With MACE-MPA-0 (machine-learned potential), we obtain for Au4Cs3I2Rb3 (space group No. 12) a volume of 49.1 Å³/atom.

Calculations on Hf4S5Te3 (space group No. 6) with HISS+SOC (remark: doubtful) yield a calculated minimum direct energy gap of 0.569 eV.

Calculations on SnTi2Se6 (space group R-3) with rSCAN yield an electronic density of states near the Fermi level (within about 0.4 eV) of 0.267 states/eV per atom.

Calculations on rhombohedral ZnIn2S4 (space group R3m) (+0.5% biaxial strain in the (0001) plane) with HSE06+D3 yield a calculated bandgap energy of 1.25 eV. As measured, unstrained ZnIn2S4 (R3m) has a band gap of 2.86 eV (300 K, direct, allowed, optical).

With HSE06 hybrid DFT, we obtain for AlHg4InSi2Sr2 (space group No. 5) a calculated bandgap energy of 0.00 eV.

Calculations on AlGePt (space group No. 216) with HSE06 hybrid DFT yield a volume of 17.3 Å³/atom.

Calculations on D022 Ni3W with PET-OMat-S (machine-learned potential) yield a K0 of 241 GPa.

With HSE06 hybrid DFT, we obtain for Nb3WB4 (space group Cm) an electronic density of states near the Fermi level (within about 0.2 eV) of 0.215 states/eV per atom, a polycrystalline shear modulus in the Voigt-Reuss-Hill approximation of 230.0 GPa, an isotropic Young's modulus in the Voigt–Reuss–Hill (VRH) scheme of 552.0 GPa, an isotropic Poisson ratio (VRH) of 0.200, a longitudinal sound velocity vl (polycrystalline) of 8.002 km s⁻¹ and a polycrystalline transverse sound velocity of 4.901 km s⁻¹.

Calculations on B2GaO6Sr (space group No. 148) (biaxial ε∥ = -1%, (0001) plane) with MVS yield a calculated bandgap energy of 0.00 eV.

Calculations on Br3Cl3Cs2Pu (space group No. 1) with PET-OMat-S (machine-learned potential) yield a heat of formation of -1.97 eV atom⁻¹.

With GGA-PBEsol, we obtain for InTi3 (space group No. 139) a volume of 17.5 Å³/atom.

Calculations on NbNi2 (space group No. 71) with PET-OMat-S (machine-learned potential) yield a K0 of 186 GPa.